PBEsol on r²SCAN geometries gives 1/2[1-11](110) slip in AlRh in No. 221 (remark: not checked against measurements) a fault energy after the whole slip (relaxed only along the normal) of 1274 mJ/m².